Computed values

Cu12Sc11Se36Sr12Y in C2/m, #12 / DFT (r2SCAN) / mass density 5.28 g/cm³ / decomposition energy ΔE_d (compound minus competing phases) 1 meV atom⁻¹ / cohesive energy per atom 4.59 eV/atom
Li3BN2 (lithium boronitride) in I41/amd, #141 / DFT (r2SCAN) / mass density 1.79 g/cm³ / decomposition energy ΔE_d (compound minus competing phases) -200 meV atom⁻¹ / cohesive energy per atom 4.37 eV/atom [measured: Li3BN2 (α, tetragonal, P42212): density = 1.75 g/cm³ (experimental density)]
Ge6Pt4Sc5 in Immm, #71 / DFT (r2SCAN) / mass density 9.11 g/cm³ / decomposition energy ΔE_d (compound minus competing phases) 36 meV atom⁻¹ / cohesive energy per atom 5.41 eV/atom / density of states at the Fermi level 0.27 per eV per atom
rh-indium sesquioxide / DFT (r2SCAN) / mass density 7.23 g/cm³ / cohesive energy per atom 4.49 eV/atom [measured: density = 7.3115 g/cm³ (α, corundum); In2O3 (cubic, Ia-3): cohesive energy = 4.4626 eV per atom (0 K)]
Nb2Ni3Ga in P63/mmc / DFT (r2SCAN) / mass density 8.95 g/cm³ / decomposition energy ΔE_d (compound minus competing phases) 22 meV atom⁻¹ / cohesive energy per atom 5.26 eV/atom / density of states at the Fermi level 0.90 per eV per atom
BaCu2Ga2 in I4/mmm, #139 / DFT (r2SCAN) / mass density 6.21 g/cm³ / decomposition energy ΔE_d (compound minus competing phases) 76 meV atom⁻¹ / cohesive energy per atom 3.37 eV/atom / density of states at the Fermi level 0.41 per eV per atom
Dy5Hf3N8 in R-3m, #166 / DFT (r2SCAN) / mass density 11.46 g/cm³ / decomposition energy ΔE_d (compound minus competing phases) 6 meV atom⁻¹ / density of states at the Fermi level 0.20 per eV per atom
Ag3S2SbSe2 in C2, #5 / r2SCAN+rVV10 / mass density 5.69 g/cm³ / decomposition energy ΔE_d (compound minus competing phases) 44 meV atom⁻¹ / cohesive energy per atom 3.11 eV/atom
Nb3Ta8W2 in P-1, #2 / DFT (r2SCAN) / mass density 15.15 g/cm³ / decomposition energy ΔE_d (compound minus competing phases) 5 meV atom⁻¹ / cohesive energy per atom 7.64 eV/atom / density of states at the Fermi level 1.04 per eV per atom
Mn2NiSe4 in Fd-3m, #227 / DFT (r2SCAN) / mass density 5.74 g/cm³ / decomposition energy ΔE_d (compound minus competing phases) 15 meV atom⁻¹ / cohesive energy per atom 3.69 eV/atom / density of states at the Fermi level 0.48 per eV per atom
LaO4Sr3 in C2/m, #12 / DFT (r2SCAN) / mass density 5.66 g/cm³ / decomposition energy ΔE_d (compound minus competing phases) 61 meV atom⁻¹ / cohesive energy per atom 5.53 eV/atom / density of states at the Fermi level 0.21 per eV per atom
Ba9HIn4 in I4/m, #87 / r2SCAN+rVV10 / mass density 4.92 g/cm³ / decomposition energy ΔE_d (compound minus competing phases) 2 meV atom⁻¹ / cohesive energy per atom 2.81 eV/atom / density of states at the Fermi level 1.15 per eV per atom
In2S3TeZn in Pm, #6 / r2SCAN+rVV10 / mass density 4.87 g/cm³ / decomposition energy ΔE_d (compound minus competing phases) 69 meV atom⁻¹ / cohesive energy per atom 3.36 eV/atom
NPbSc2 in P63/mmc, #194 / DFT (r2SCAN) / mass density 7.39 g/cm³ / decomposition energy ΔE_d (compound minus competing phases) 17 meV atom⁻¹ / cohesive energy per atom 5.25 eV/atom / density of states at the Fermi level 0.30 per eV per atom
stannite-type copper magnesium tin sulfide / DFT (r2SCAN) / mass density 4.01 g/cm³ / decomposition energy ΔE_d (compound minus competing phases) 19 meV atom⁻¹ / cohesive energy per atom 3.80 eV/atom
D024 HfPd3 in P63/mmc / DFT (r2SCAN) / mass density 13.10 g/cm³ / decomposition energy ΔE_d (compound minus competing phases) -121 meV atom⁻¹ / cohesive energy per atom 5.55 eV/atom / density of states at the Fermi level 0.15 per eV per atom
CeHoSi in I4/mmm, #139 / r2SCAN+rVV10 / mass density 7.80 g/cm³ / decomposition energy ΔE_d (compound minus competing phases) -16 meV atom⁻¹ / density of states at the Fermi level 1.16 per eV per atom
Sr2ReN3 in C2/c / DFT (r2SCAN) / mass density 6.99 g/cm³ / decomposition energy ΔE_d (compound minus competing phases) 46 meV atom⁻¹ / cohesive energy per atom 5.12 eV/atom / density of states at the Fermi level 0.11 per eV per atom
CaNiSi in Pnma, #62 / DFT (r2SCAN) / mass density 4.15 g/cm³ / decomposition energy ΔE_d (compound minus competing phases) 84 meV atom⁻¹ / cohesive energy per atom 4.31 eV/atom / density of states at the Fermi level 0.58 per eV per atom
Hf2TiN in Immm / DFT (r2SCAN) / mass density 10.72 g/cm³ / decomposition energy ΔE_d (compound minus competing phases) 60 meV atom⁻¹ / cohesive energy per atom 6.57 eV/atom / density of states at the Fermi level 0.45 per eV per atom
CaSc2O4 (calcium scandium oxide) in Fd-3m, #227 / r2SCAN+rVV10 / mass density 3.49 g/cm³ / decomposition energy ΔE_d (compound minus competing phases) 40 meV atom⁻¹ / cohesive energy per atom 6.86 eV/atom [measured: CaSc2O4 (Pnma): density = 3.89 g/cm³]
SiSe2 (silicon(IV) selenide) in P21/c, #14 / rev-vdW-DF2 / mass density 3.89 g/cm³ / decomposition energy ΔE_d (compound minus competing phases) -391 meV atom⁻¹ [measured: SiSe2 (Ibam): density = 3.65 g/cm³]
Heusler MnRu2Si in Fm-3m, #225 / DFT (r2SCAN) / mass density 9.31 g/cm³ / decomposition energy ΔE_d (compound minus competing phases) -114 meV atom⁻¹ / cohesive energy per atom 5.68 eV/atom / density of states at the Fermi level 0.49 per eV per atom
O4SeTe in Cc, #9 / r2SCAN+rVV10 / mass density 4.96 g/cm³ / decomposition energy ΔE_d (compound minus competing phases) -5 meV atom⁻¹ / cohesive energy per atom 3.72 eV/atom [measured: density = 4.927 g/cm³ (X-ray diffraction)]